[DFT (r2SCAN)] additional C atom in a-Ta36Si14N50, in one cell, at the most stable site, with nearby atoms Si 1.84, Ta 2.16, Ta 2.19, Ta 2.19, Ta 2.25 Å away (remark: a most stable site has a host atom moved to another place, and a lower one may have been missed; a learned potential made the glass): lowest of the three normal-mode frequencies of carbon in a rigid host = 478 1/cm, vibrational wavenumber of C in the frozen host (intermediate of three modes) = 637 1/cm, frequency of the highest of three localized C vibrations with the host held fixed = 813 1/cm
[rev-vdW-DF2] saddle-point geometry for C migrating into the ferromagnetic Co(0001) surface, C coverage 2.1 atoms/nm², between the most stable surface site and the most stable subsurface site up to 2.15 Å deep: frozen-host vibration frequency of the carbon atom for the softer of its two modes transverse to the path = 747 1/cm, frozen-host vibration frequency of the carbon atom for the harder of its two modes transverse to the path = 750 1/cm